Compound	System	Method	d_H-Mo (new bond, product state) [angstrom]	d_O-Ge (new bond, product state) [angstrom]
Ge(100)-(2×1) with H-Ge-Ge-H surface dimers (one H per dimer atom)	reaction Ge-H* + MoOCl4 → Ge-(MoOCl4·H)*, 1.28 nm² of surface per supercell	r2SCAN+rVV10	1.65	1.85